At the r2SCAN+rVV10 level, the etch step (*Ge)(*GeH)GeF2 + F(g) → (*GeH)GeF3 + *Ge• (F• breaking the Ge-Ge back bond; once the site has reacted with 1 HF) on Ge(110), with one H on each top Ge atom (1.36 nm² cell) (remark: not checked against measurements) shows a reaction energy relative to the separated reactants of -3.52 eV. According to RPBE//rev-vdW-DF2, the surface reaction Al(CH3)3Br* + ZrBr3* → Al(CH3)2Br* + Zr(CH3)Br3* on Al-terminated D0_23-ZrAl3(110) (remark: this method puts whole depositions too far uphill) has a ΔE of reaction with adsorbates at infinite separation of -0.63 eV. According to optB88-vdW//rev-vdW-DF2, cyclo[C(CHCH)CH(O)CHCHCH]* + O* → cyclo[C(CHC)CH(O)CHCHCH]* + OH* on Rh(100) (remark: not checked against measurements) has a ΔE of reaction with adsorbates at infinite separation of 0.00 eV. According to RPBE//rev-vdW-DF2, the reaction CCCHCCF2* → CCCHCCF* + F* on Al/Cu-terminated θ-CuAl2(101) (remark: not checked against measurements) has a ΔE of reaction with adsorbates at infinite separation of -1.49 eV. According to rev-vdW-DF2 on r2SCAN+rVV10 geometries, the reaction Hf-O + HF → Hf-F + H-O of one molecule with one Hf-O bond in La2Hf2O7 (amorphous) (at one 2.3 Å bond picked as typical, with the attacked Hf bonded to 7 O, and the leaving O to 3 Hf and 2 La at angles of 80°, 93°, 99° and 159° to the bond) (remark: the same calculation in r2SCAN+rVV10 missed its lab check on reaction energies; a learned potential made the glass; other bonds change too; the search is unsure in glasses with a metal; the molecule falls apart with no barrier; the attacked bond doesn't fully break) has a reaction energy relative to the gas-phase molecule and the pristine glass (negative = exothermic) of 0.10 eV. According to optB88-vdW//rev-vdW-DF2, the reaction Hf(N(CH3)2)3(NH2)(Cp)* → Hf(N(CH3)2)3(Cp)* + NH2* on Hf/N-terminated HfN(100) (remark: this method puts whole depositions too far uphill) has a ΔE of reaction with adsorbates at infinite separation of 0.64 eV. According to rev-vdW-DF2, the bond scission of adsorbed Al(CH3)Cl2 that gives AlCl2* and CH3* on the Al-terminated (10-11) surface of Ni2Al3 (remark: this method puts whole depositions too far uphill) has a ΔE of reaction with adsorbates at infinite separation of 0.33 eV. At the ωB97M-V//r2SCAN+rVV10 level, the reaction O-H* + MoOCl4 → O-MoOCl3* + HCl (first ligand exchange) on m-HfO2(-111) surface with mixed hydroxylation, 2.3 bridging and 2.3 terminal OH per nm² (1.31 nm² cell) (remark: not checked against measurements; a surface atom is also pulled from its site) shows an E(separated products, best site found) − E(separated reactants) of -2.09 eV.